Computed values

BiIn2Se4 [I4/m]
functional: r²SCAN+rVV10
average electron effective mass: 2.80 mₑ

Zr$_{2}$FeRh [P4/mmm, no. 123]
functional: r2SCAN
Drude plasma energy ħΩ_p: 4.42 eV
√⟨v_F²⟩: 4.50 ×10⁵ m/s
interconnect figure of merit ρλ: 11.9 ×10⁻¹⁶ Ω m²
minimum plasma energy ħω_p: 4.13 eV
highest plasma frequency ω$_{p}$ in any direction: 4.95 eV
electrical resistivity times electron mean free path (ρ·λ) for transport along the best axis: 9.59 ×10⁻¹⁶ Ω m²

RbSb$_{2}$Te$_{4}$ [P$\bar{1}$, no. 2]
functional: r²SCAN+rVV10
ΔH$_{f}$: -0.40 eV/atom

HfZr3N [Pm-3m]
functional: r2SCAN
volume-specific absorption cross-section σ$_{abs}$/V of a small sphere in H₂O (400–700 nm): 14 μm²/μm³
volume-specific absorption cross-section σ$_{abs}$/V of a small sphere in H₂O (700–1350 nm): 5.6 μm²/μm³